Simulation summary

rev-vdW-DF2 run on FePS3 (space group C2/m), sheet, 2 layers finished: average nearest-neighbor distance = 2.130 Å, vertical distance between the top and bottom atoms = 9.432 Å, mean interlayer d-spacing = 6.302 Å
DFT-PBE run on ordered W₀.₅Mo₀.₅GeSi (space group Cmmm), (0 1 0) facet, 8.1 Å slab finished: average nearest-neighbor distance = 2.560 Å, separation of the film's two opposite outermost atomic planes = 7.244 Å, shortest interatomic distance = 2.423 Å